Computed values

Within rev-vdW-DF2//r2SCAN+rVV10, the reaction O-H* + AlMe2(OiPr) → O-AlMe(OiPr)* + CH4 (AlMe2(OiPr) = isopropoxodimethylaluminium) at a full inhibitor layer of (dimethylamino)trimethylsilane (bound by SiMe3(NMe2) + H* → SiC3H9* + C2H7N; 2.7 per nm²) on non-crystalline Al2O3 with 7.2 surface OH groups per square nanometer (cell footprint 1.11 nm²) (remark: not checked against measurements; one patch of a glass that a learned potential made; the slab has a lower form) is found to have a transition-state energy (relative to the separated reactants) of 0.19 eV, an activation barrier (from the adsorbed state) of 1.22 eV, a shift of the transition-state energy by the inhibitor (inhibited less uninhibited surface, each at its best site) of 1.79 eV, a reaction energy (from the separated reactants to the adsorbed products) of -1.94 eV and a reaction energy (from the separated reactants to the separated products) of -1.82 eV. Within HSE06 on r2SCAN geometries, a Ga atom (with a share of the trapped electrons; neighbours O at 1.85, 1.89 and 1.95 Å; nearest metal Ga at 2.54 Å; 2.38 Å from the defect) at interstitial H (charge -1; as a hydroxyl; nearest metals Ga at 2.4 Å, In at 2.7 Å, In at 2.8 Å, Ga at 3.1 Å and Zn at 3.4 Å) in amorphous indium gallium zinc oxide with an atomic ratio of In:Ga:Zn = 1:3:2 (remark: such values missed their lab check; a learned potential made the glass; metals trap two of the electrons, and in HSE06 such forms are almost never as stable as charge +1) is found to have a quadrupole coupling C_Q of ⁷¹Ga of -20.7 MHz and a field-gradient asymmetry η of 0.53.